Compound; Symmetry; experimental value; Functional; Result
hafnium titanium nitride (HfTiN2); #194; -; r²SCAN; "density 9.88 g/cc; E_compound − E_competing phases 51 meV atom⁻¹; cohesive energy of the solid 7.03 eV atom⁻¹; electronic density of states at the Fermi level N(EF) 0.03 per eV per atom"
mercury fluoride (HgF2); #164; -; rev-vdW-DF2; "density 8.61 g/cc; E_compound − E_competing phases 73 meV atom⁻¹"
nickel thorium nitride (NiThN2); #140; -; r²SCAN; "density 10.34 g/cc; cohesive energy of the solid 6.11 eV atom⁻¹; electronic density of states at the Fermi level N(EF) 0.234 per eV per atom"
Ce2Ir5B2; R-3m; -; PBE; "density 15.14 g/cc; E_compound − E_competing phases -42 meV atom⁻¹; cohesive energy of the solid 7.18 eV atom⁻¹; electronic density of states at the Fermi level N(EF) 0.83 per eV per atom"
Y8Ca3N9H2; #12; -; r2SCAN+rVV10; "density 4.89 g/cc; cohesive energy of the solid 5.71 eV atom⁻¹; electronic density of states at the Fermi level N(EF) 0.207 per eV per atom"
Ac-Th-Ni compound AcThNi4; #129; -; r²SCAN; "density 10.14 g/cc; E_compound − E_competing phases 54 meV atom⁻¹; cohesive energy of the solid 4.96 eV atom⁻¹; electronic density of states at the Fermi level N(EF) 0.42 per eV per atom"
cesium protactinium oxide (CsPaO3); #221; -; r²SCAN; "density 7.86 g/cc; E_compound − E_competing phases -134 meV atom⁻¹; cohesive energy of the solid 6.39 eV atom⁻¹"
terbium copper telluride (Tb2Cu2Te); #187; -; r²SCAN; "density 8.19 g/cc; E_compound − E_competing phases 0 meV atom⁻¹; electronic density of states at the Fermi level N(EF) 0.58 per eV per atom"
CsCdP3O9; Pnma; -; r²SCAN; "density 3.48 g/cc; E_compound − E_competing phases -14 meV atom⁻¹; cohesive energy of the solid 4.97 eV atom⁻¹"
AcInSi; P-6m2; -; r²SCAN; "density 7.39 g/cc; cohesive energy of the solid 4.08 eV atom⁻¹; electronic density of states at the Fermi level N(EF) 0.315 per eV per atom"
3C-SiC; F-43m; density = 3.18 g/cm³ (β, whiskers); PBEsol; density 3.22 g/cc
CsHS; #87; -; r2SCAN+rVV10; "density 3.65 g/cc; E_compound − E_competing phases -198 meV atom⁻¹; cohesive energy of the solid 3.04 eV atom⁻¹"
lanthanum technetium boride (LaTc3B2); #191; -; PBE; "density 8.80 g/cc; E_compound − E_competing phases 152 meV atom⁻¹; cohesive energy of the solid 6.41 eV atom⁻¹; electronic density of states at the Fermi level N(EF) 1.14 per eV per atom"
ThNCl; #129; -; r2SCAN+D4; density 8.06 g/cc
PbIBr; #62; -; r2SCAN+rVV10; "density 6.81 g/cc; E_compound − E_competing phases -2 meV atom⁻¹; cohesive energy of the solid 2.91 eV atom⁻¹"
SnMg3SrSbF; #129; -; r²SCAN; "density 4.07 g/cc; E_compound − E_competing phases 30 meV atom⁻¹; cohesive energy of the solid 3.27 eV atom⁻¹"
CsRh3Pb5; P6/mmm; -; PBE; "density 8.76 g/cc; E_compound − E_competing phases 8 meV atom⁻¹; cohesive energy of the solid 3.73 eV atom⁻¹; electronic density of states at the Fermi level N(EF) 0.77 per eV per atom"
TiSi2N4; #164; -; r2SCAN+rVV10; "density 3.73 g/cc; cohesive energy of the solid 6.21 eV atom⁻¹"
lanthanum iridium indium germanide (LaIrInGe2); #129; -; r²SCAN; "density 9.12 g/cc; E_compound − E_competing phases 31 meV atom⁻¹; cohesive energy of the solid 4.96 eV atom⁻¹; electronic density of states at the Fermi level N(EF) 0.30 per eV per atom"
3R-MoSe2; -; "MoSe2 (2H, P63/mmc): density = 6.9 g/cm³; MoSe2 (P63/mmc): cohesive energy = 4.55 eV per atom (heats of formation)"; r2SCAN+rVV10; "density 6.79 g/cc; E_compound − E_competing phases -239 meV atom⁻¹; cohesive energy of the solid 4.53 eV atom⁻¹"
gadolinium aluminum nitride (Gd3AlN); #221; -; r²SCAN; "density 7.55 g/cc; E_compound − E_competing phases -30 meV atom⁻¹; cohesive energy of the solid 5.04 eV atom⁻¹; electronic density of states at the Fermi level N(EF) 0.32 per eV per atom"
yttrium rhodium phosphide (YRhP); #198; -; r²SCAN; "density 6.50 g/cc; cohesive energy of the solid 5.71 eV atom⁻¹; electronic density of states at the Fermi level N(EF) 0.20 per eV per atom"
Bi2MoO6; Fmm2; Bi2MoO6 (γ, koechlinite, Pca21): density = 8.26 g/cm³ (pycnometry); r2SCAN+U; "density 8.00 g/cc; E_compound − E_competing phases 13 meV atom⁻¹"
Mg-Cu-Al compound MgCu4Al8; #139; -; r²SCAN; "density 4.28 g/cc; E_compound − E_competing phases 51 meV atom⁻¹; cohesive energy of the solid 3.69 eV atom⁻¹; electronic density of states at the Fermi level N(EF) 0.23 per eV per atom"
Ge2OS; #4; -; r2SCAN+D4; "density 4.08 g/cc; E_compound − E_competing phases 181 meV atom⁻¹"
thorium iridium boride (ThIr3B2); #191; -; PBE; "density 16.33 g/cc; E_compound − E_competing phases -13 meV atom⁻¹; cohesive energy of the solid 7.49 eV atom⁻¹; electronic density of states at the Fermi level N(EF) 0.39 per eV per atom"
AlRh7V8O32; C2/m; -; r²SCAN; "density 4.87 g/cc; E_compound − E_competing phases 2 meV atom⁻¹; cohesive energy of the solid 5.52 eV atom⁻¹"
HgTh(AsO4)2; I-4; -; r2SCAN+rVV10; "density 7.90 g/cc; E_compound − E_competing phases -34 meV atom⁻¹; cohesive energy of the solid 5.00 eV atom⁻¹"
Ca-La-Ni compound CaLaNi4; #216; -; r²SCAN; "density 7.34 g/cc; E_compound − E_competing phases 10 meV atom⁻¹; cohesive energy of the solid 4.31 eV atom⁻¹; electronic density of states at the Fermi level N(EF) 0.95 per eV per atom"
rhodium tantalum oxide (RhTaO4); #109; -; r2SCAN+rVV10; "density 8.64 g/cc; cohesive energy of the solid 6.49 eV atom⁻¹"
WAlO4F; #15; -; r²SCAN; "density 5.19 g/cc; E_compound − E_competing phases 33 meV atom⁻¹; cohesive energy of the solid 6.20 eV atom⁻¹"
NiPbTeO6; #149; -; r2SCAN+U; "density 6.81 g/cc; E_compound − E_competing phases 49 meV atom⁻¹"